First-principles data

At the rev-vdW-DF2 level, atomic P on the W(100) surface (1.2 P atoms/nm², most stable site) shows a vibrational wavenumber of P in the frozen host (lowest of its three modes) of 275 cm^-1, a P vibrational frequency (second highest of three modes, frozen lattice) of 290 cm^-1 and a vibrational wavenumber of P in the frozen host (highest of its three modes) of 292 cm^-1.
According to rev-vdW-DF2, the transition state for diffusion of P into the Si-terminated tetragonal MoSi2(112) surface (1.2 P atoms/nm², between its most stable site up to 2.15 Å deep and that 2.15 to 4.3 Å deep) (remark: the saddle leads to a state with a displaced host atom) has a frequency ν of the softer of the two P vibrations perpendicular to the diffusion path, host held fixed of 272 cm^-1 and a wavenumber ν̃ of the higher of two localised P modes across the path in a static lattice of 345 cm^-1.
According to rev-vdW-DF2, the transition state for P penetration into the Si-terminated ZrSi₂(021) surface (axes c < a < b, 1.6 P atoms/nm², between its most stable site on the surface and that up to 2.58 Å deep) (remark: rough, as the saddle is mainly a motion of other atoms; the saddle leads to a state with a displaced host atom) has a frequency ν of the softer of the two P vibrations perpendicular to the diffusion path, host held fixed of 358 cm^-1 and a wavenumber ν̃ of the higher of two localised P modes across the path in a static lattice of 379 cm^-1.